Calculated properties

At the RPBE level, NiCuAl(130) surface [Cmcm] (ISPIN = 1) shows a specific surface energy of 1.56 J m-2.
At the RPBE level, Chevrel Mo$_3$Se$_4$(10$\bar{1}$1) surface (remark: relaxed again to a volume 10% larger than its try's) shows an adsorption energy of CO calculated with the RPBE functional of -1.12 eV, an adsorption energy of COOH calculated with the RPBE functional of 0.09 eV and an E$_{ads}$(CO) − E$_{ads}$(COOH) (RPBE) of -1.21 eV.
Experiment gives Fe2B (I4/mcm) a saturation moment per atom of 1.27 μB (extrapolated to 0 K). According to r2SCAN, CuAl2-type iron hemiboride has a net magnetization of 1.55 μB/atom.
At the RPBE level, BaPb$_3$O$_4$(0001) surface [P$\bar{3}$m1] shows an E$_{ad}$ of H using RPBE of -0.04 eV.
According to r2SCAN, Mg$_4$Ag$_5$In [P4/mmm] has a density of 6.77 g/cm³, an energy above the lowest-energy combination of other phases of 18 meV/atom, a cohesive energy (E$_{coh}$) of 2.54 eV atom⁻¹ and an electronic DOS g(E$_F$) of 0.27 per eV per atom.
At the r2SCAN level, ZrVFe [Amm2] shows a heat of formation of -0.10 eV atom⁻¹.
At the r2SCAN level, Sc$_2$CoSn$_6$ [Cmmm] shows a bulk elastic modulus of 75 GPa.
According to r2SCAN, BaAg$_2$SiS$_4$ [I222] has a volume per atom of 23.2 Å³/atom.
According to r2SCAN+D4, ZrTe3 [P21/m] has an equilibrium crystal shape (ECS) elongation of 2.04, an equilibrium crystal shape (ECS) flatness of 1.75, a dominant facet family's share of the equilibrium crystal shape (ECS) area of 45 %, an area-averaged γ of the equilibrium crystal shape (ECS) of 0.27 J m-2, a 5 nm particle formation energy of -0.753 eV atom⁻¹ and an ECS sphericity of 0.77.
At the r2SCAN level, V$_2$SiO$_4$ [Pnma] shows a heat of formation of -2.57 eV atom⁻¹.
According to the study of doping limits (r2SCAN+rVV10, against HSE06's band edges), ordered Mg$_{0.5}$Cd$_{0.5}$SnAs$_2$ [I$\bar{4}$] has an n-type doping limit below the conduction band minimum of -0.45 eV, a lowest Fermi level attainable by p-type doping, referenced to the VBM of 0.24 eV and a max(n-type doping limit below CBM, p-type doping limit above VBM) of 0.24 eV.
According to the study of doping limits (r2SCAN, against HSE06's band edges), Tb2Zr2O7 [Fd-3m] has an n-type doping limit below the conduction band minimum of 0.70 eV.
At the a search for surface states (r2SCAN) level, orthorhombic LaYO3 [Pnma] (face: (1 2 1), atoms: as cut) shows a theoretical total in-gap energy width of surface states of 2.58 eV, a theoretical extent of occupied surface states into the band gap of 1.84 eV and a theoretical extension of empty surface states into the gap from the conduction band edge of 0.74 eV.
At the r2SCAN level, Fe$_3$CoGa(01$\bar{1}$2) surface [R$\bar{3}$m] shows a specific surface energy of 2.38 J m-2.
According to r2SCAN, Ca$_6$MoO$_8$ [Fm$\bar{3}$m] (remark: the magnetic order is undecided) has a net magnetization of 0.00 μB/atom.
At the r2SCAN+rVV10 level, LiCu$_2$PSe$_4$ [I$\bar{4}$2m] shows a shear modulus μ of 22 GPa and a tensile modulus of 59 GPa.